Computed values

rev-vdW-DF2//r2SCAN+rVV10 predicts that the reaction O-H* + Hf(OiPr)4 → O-Hf(OiPr)3* + iPrOH (Hf(OiPr)4 = tetraisopropoxohafnium) at a full inhibitor layer of (dimethylamino)trimethylsilane (bound by SiMe3(NMe2) + H* → SiC3H9* + C2H7N; 2.8 per nm²), less one molecule per cell, on amorphous SiO$_2$ with 4.1 OH/nm² (simulation cell cross-section 1.45 nm²) (remark: not checked against measurements; from a constrained structure, not a true saddle; one patch of a glass that a learned potential made; the slab has a lower form) has an E$_{TS}$ − E(separated reactants) of -0.48 eV and a change in transition-state energy on inhibition, inhibited minus uninhibited, most favourable site on each surface of 0.69 eV.